MnCo2ZnC (P4/mmm) by r2SCAN meta-GGA → Mn 3d orbital occupancy per atom 5.7, centroid of the occupied Mn 3d PDOS (E_F = 0) -2.89 eV, Co 3d orbital occupancy per atom 7.7, centroid of the occupied Co 3d PDOS (E_F = 0) -2.46 eV, Zn 3d orbital occupancy per atom 10, centroid of the occupied Zn 3d PDOS (E_F = 0) -7.42 eV
YSc3 (No. 59) by r2SCAN meta-GGA → average QTAIM atomic volume of Y 25.1 Å3, average QTAIM atomic volume of Sc 26.9 Å3
SrV4S7 (No. 14) by r2SCAN meta-GGA → avg. Bader charge (Sr) 1.63 e, avg. Bader charge (V) 1.50 e, avg. Bader charge (S) -1.09 e
BaRh4As2 (P42/mnm) by r2SCAN meta-GGA → L* (CIELAB colour) 83, CIELAB a* -2, CIELAB b* 7, colour coordinate C* (CIELAB) 7
KPb2CrBr8 (No. 10) by r²SCAN+U+rVV10 shifted to the HSE06 gap → long-wavelength limit of the optical refractive index n_∞ 2.11, optical permittivity ε_opt 4.44, index of refraction at 589 nm 2.27, birefringence Δn at long wavelengths 0.040, refractive-index anisotropy at 589 nm 0.108, direct-transition absorption onset at α = 1 × 10⁴ cm⁻¹ 2.45 eV
Zr2MnAl3 (No. 194) by r2SCAN meta-GGA → magnetization M 0.00 μ_B/atom
BaMgAu4In2 (R-3m) by r2SCAN meta-GGA → reflection dip wavelength λ_dip 590 nm, dip reflectance 64 %
InTaOBr2Cl2 (No. 5) by r²SCAN+rVV10 → effective mass of electrons along the crystallographic c axis 0.42 m_e, electron effective mass along b 0.85 m_e
YZr4Co5 (No. 123) by r2SCAN meta-GGA → worst-axis ρ_0λ 23.1 ×10⁻¹⁶ Ω m², spin polarization P of the electric current 56 %
LaAg10Zn2 (No. 69) by r2SCAN meta-GGA → shear modulus μ 24.4 GPa, Young's modulus of elasticity 67.3 GPa, Poisson's ratio σ 0.38, density ρ 9.31 g cm⁻³, inverse volume compressibility 92.6 GPa, Ranganathan–Ostoja-Starzewski anisotropy index 0.77
BaSnS2 (No. 6) by r²SCAN+rVV10 → stiffness coefficient c46 1.1 GPa
Sc3Ru2PdGa3 (No. 189), Mössbauer hyperfine parameters of 99Ru by r2SCAN meta-GGA → isomer shift (IS) at the Ru site relative to Ru metal -0.08 mm/s, Ru quadrupole coupling constant 0.45 mm/s, Ru-site V_zz 5.80 ×10²¹ V/m², electric field gradient asymmetry η at the ruthenium nucleus 0.00